Computed values

We ran PBEsol on a vacancy of S next to interstitial H in 2H-MoS2 (P63/mmc) (2H polytype, at the measured lattice, charge +1, C3v symmetry, local vibrational mode: the 2nd highest of 2, 2-fold degenerate) and found that its harmonic frequency is 786 cm-1.
When P_O in wurtzite ZnO (P6₃mc) (charge 0, Cs symmetry, local vibrational mode: the 3rd highest of 3, in a phonon gap) is calculated with RPBE at r2SCAN's lattice (remark: its lab check passed, but had no case like this; may depend on the cell's size and k-points), the harmonic frequency is 348 cm-1.
When the band of the wag of NH2 bonded to Hf and Si (mixed with the twist of NH2 bonded to Hf and Si; the highest in wavenumber of 4 such; one mode per cell) at the reacting site after the step N-H* + HfI4 → N-HfI3* + HI on β-Si₃N₄(0001) with NH₂ and NH coverages of 6.0 and 6.0 nm⁻² (1.5 nm² cell) is calculated with PBEsol (remark: such values missed their lab check in r2SCAN+rVV10; the product may have lower forms), the harmonic vibrational frequency is 1057 cm-1.
When the (C_O–Sc_Hf) defect complex in ordered Hf₀.₅Zr₀.₅O₂ (Pc) (polar orthorhombic phase, Hf and Zr in alternate (001) planes, charge +2, at a 3-fold site of O, C1 symmetry, local vibrational mode: the highest of 2, mainly a stretch of O-C) is calculated with r2SCAN (remark: its lab check passed, but had no case like this), the harmonic frequency is 1133 cm-1, the harmonic frequency with ¹³C substituted for ¹²C at the defect C atom is 1105 cm-1 and the ω_harm (¹⁶O→¹⁸O, one O at 1.36 Å from defect C) is 1113 cm-1.
We ran PBEsol on the band of the bend of OH bonded to two Al (the 3rd highest in wavenumber of 4 such; one mode per cell) at the reacting site after the step O-H* + MoF6 → O-MoF5* + HF on hydroxylated α-Al₂O₃(0001) slab bearing 15.3 bridging OH per square nanometer of surface (1.4 nm² cell) (remark: such values missed their lab check in r2SCAN+rVV10; the product may have lower forms) and found that its harmonic vibrational frequency is 786 cm-1.
When the (Y_Hf–Hᵢ) defect complex in ferroelectric orthorhombic HfO₂ (charge +1, C1 symmetry, local vibrational mode: the 2nd highest of 2, a bend or wag of H across its bond to O) is calculated with r2SCAN, the harmonic frequency is 965 cm-1 and the ω_harm (¹⁶O→¹⁸O, one O at 0.97 Å from defect H) is 963 cm-1.
When the band of the antisymmetric N-C stretch of CH3 bonded to N (the higher in wavenumber of 2 such; 2 modes per cell) at the reacting site after the step N-H* + Hf(NMe2)4 → N-Hf(NMe2)3* + HNMe2 on saturated AlN(10-10) with one Al–NH₂ bond per topmost Al and one N–H bond per topmost N (0.9 nm² cell) is calculated with PBEsol (remark: the product may have lower forms), the intensity-weighted average harmonic wavenumber is 1176 cm-1.
We ran r2SCAN on the (N_O–V_In) defect complex in bixbyite In₂O₃ (Ia-3) (charge 0, C1 symmetry, local vibrational mode: the highest of 2, mainly a stretch of O-N) (remark: its lab check passed, but had no case like this) and found that its harmonic frequency is 1453 cm-1, its localised-mode wavenumber in the harmonic approximation for ¹⁵N rather than ¹⁴N on the defect's N site is 1426 cm-1 and its ω_harm (¹⁶O→¹⁸O, one O at 1.25 Å from defect N) is 1416 cm-1.
We ran rev-vdW-DF2 on the band of the antisymmetric Mo-O stretch of O bonded to Mo (one mode per cell) at the reacting site before the step O-MoO2Cl* + H2O → O-MoO2(OH)* + HCl (earlier: MoO2Cl2 binds at O-H and loses Cl as HCl) on amorphous InGaZnO₄ with a surface OH density of 6.9 nm⁻² (1.2 nm² cell) (remark: such values missed their lab check in r2SCAN+rVV10; one small patch, and a learned potential made the glass) and found that its harmonic vibrational frequency is 909 cm-1.
When the (Cl_C–Mg_Si) defect complex in 4H-SiC (P6₃mc) (4H polytype, charge +1, Cs symmetry, local vibrational mode: the only one, mostly of atoms other than the defect's Mg) is calculated with PBEsol at r2SCAN's lattice (remark: the structure may be metastable in r2SCAN; may lie within the host's longitudinal optical band), the harmonic frequency is 953 cm-1.
When the band of the Se-H stretch of SeH bonded to Hf (one mode per cell) at the reacting site after the step O-HfCl3* + H2Se → O-HfCl2(SeH)* + HCl (earlier: HfCl4 binds at O-H and loses Cl as HCl) on SiO₂(101) (α-cristobalite, 4.9 single silanols/nm²) (1.6 nm² cell) is calculated with r2SCAN+rVV10 (remark: such values missed their lab check in r2SCAN+rVV10; the product may have lower forms), the harmonic vibrational frequency is 2416 cm-1, the anharmonic vibrational frequency in the Morse approximation is 2325 cm-1 and the harmonic frequency with H replaced by D is 1719 cm-1.
We ran HSE06 at r2SCAN's lattice on Be on In's site next to S on P's site in zinc-blende InP (F-43m) (charge 0, C3v symmetry, local vibrational mode: the 3rd highest of 6, mostly of atoms other than the defect's Be, 2-fold degenerate, in a phonon gap) (remark: its lab check passed, but had no case like this) and found that its harmonic vibrational frequency (64-site supercell, single k-point) is 254 cm-1.
When the (Ca_Zr–N_O) defect complex in monoclinic ZrO₂ (charge +3, at a 3-fold site of O, C1 symmetry, local vibrational mode: the highest of 3, mainly a stretch of O-N) is calculated with r2SCAN (remark: its lab check passed, but had no case like this; the structure may be metastable in r2SCAN), the harmonic frequency is 1381 cm-1, the localised-mode wavenumber in the harmonic approximation for ¹⁵N rather than ¹⁴N on the defect's N site is 1355 cm-1 and the ω_harm (¹⁶O→¹⁸O, one O at 1.24 Å from defect N) is 1349 cm-1.
When Oᵢ in MgO (Fm-3m) (charge +1, C2h symmetry, local vibrational mode: the only one, mainly a stretch of O-O) is calculated with r2SCAN (remark: its lab check passed, but had no case like this), the harmonic frequency is 1106 cm-1, the ω_harm (¹⁶O→¹⁸O at defect O) is 1076 cm-1 and the harmonic wavenumber ν̃ with oxygen-18 substituted for one oxygen-16 atom at a distance of 1.36 Å from the defect's oxygen is 1076 cm-1.
We ran r2SCAN+rVV10 on a gain peak (mostly the antisymmetric deformation of CH3 bonded to Al and Mo) in the infrared difference spectrum (after less before, reacting groups only, field normal to the surface, 20 cm-1 line width) of the step AlHMe2 → AlMe2* + H* on bare Mo(110) surface (1.1 nm² cell) (remark: such values missed their lab check in r2SCAN+rVV10; the product may have lower forms) and found that its harmonic vibrational frequency is 1420 cm-1.
When the band of the bend of OH bonded to three La (the highest in wavenumber of 3 such; one mode per cell) at the reacting site before the step O-H* + MoO2Cl2 → O-MoO2Cl* + HCl on hydroxylated h-La₂O₃(0001) (10.0 OH nm⁻²) (1.2 nm² cell) is calculated with PBEsol (remark: such values missed their lab check in r2SCAN+rVV10; one of several forms of this termination), the harmonic vibrational frequency is 839 cm-1.
We ran r2SCAN on the (B_Ga–V_Ga) defect complex in wurtzite GaN (charge -1, C1 symmetry, further mode above the host's phonon bands: the only one, largest on an N with 3 Ga as neighbours) and found that its harmonic frequency is 776 cm-1.
We ran PBEsol at r2SCAN's lattice on B on Be's site next to B on Be's site in wurtzite BeO (P63mc) (charge -2, C1 symmetry, local vibrational mode: the 2nd highest of 2) (remark: its lab check passed, but had no case like this) and found that its harmonic frequency is 1191 cm-1.
We ran r2SCAN+rVV10 on the band of the Zn-S stretch of SH bonded to Zn (one mode per cell) at the reacting site before the step S-H* + MoO2Cl2 → S-MoO2Cl* + HCl on mixed adlayer of H₂S, SH and H on sphalerite-structure ZnS(110), formed by adsorbing one molecule per top-layer Zn and dissociating a third of the molecules (1.2 nm² cell) (remark: less sure, as it couples to atoms that were held) and found that its harmonic vibrational frequency is 311 cm-1 and its harmonic frequency with H replaced by D is 307 cm-1.
When the band of the skeletal bend at B bonded to two F and Ru (mixed with the Ru-F stretch of F bonded to B and Ru; the higher in wavenumber of 2 such; one mode per cell) at the reacting site before the step F* + BF2* → BF3 (earlier: BF3 dissociates at its bond to F) on bare Ru(0001) (1.0 nm² cell) is calculated with r2SCAN+rVV10 (remark: such values missed their lab check in r2SCAN+rVV10), the harmonic vibrational frequency is 564 cm-1.
When the band of the bend of GeH bonded to three Ge (2 modes per cell) at the reacting site after the step S-H* + MoO2Cl2 → S-MoO2Cl* + HCl on (SH + H)/Ge(100)-(2×1) with one pair on every dimer and all pairs oriented alike along the row (1.3 nm² cell) is calculated with PBEsol (remark: the product may have lower forms), the intensity-weighted average harmonic wavenumber is 525 cm-1.
We ran PBEsol on the band of the twist of SiH2 bonded to C and Si (mixed with the bend of SiH bonded to two Ge and Si; rock of CH3 bonded to Si; one mode per cell) at the reacting site after the step SiH3CH3(g) → SiH2CH3* + H* (at the two atoms of one dimer (bare Si and bare Si)) on Si₀.₂₅Ge₀.₇₅(001)-2×1 (clean) (2.5 nm² cell) (remark: the product may have lower forms) and found that its harmonic vibrational frequency is 577 cm-1.
We ran PBEsol on the band of the bend of NH bonded to N and two Rh (the lower in wavenumber of 2 such; one mode per cell) at the reacting site after the step N2H4 → NHNH2* + H* (N2H4 dissociates at a bond to H) on bare Rh(111) surface (1.0 nm² cell) (remark: such values missed their lab check in r2SCAN+rVV10; the product may have lower forms) and found that its harmonic vibrational frequency is 658 cm-1.
We ran rev-vdW-DF2 on the band of the Ga-O stretch of O bonded to Ga and Mo (mixed with the skeletal bend at Mo bonded to As, Cl and two O; skeletal bend at Ga bonded to three As and O; one mode per cell) at the reacting site after the step MoO2Cl2 → MoO2Cl* + Cl* on bare GaAs(110) (1.4 nm² cell) (remark: the product may have lower forms) and found that its harmonic vibrational frequency is 310 cm-1.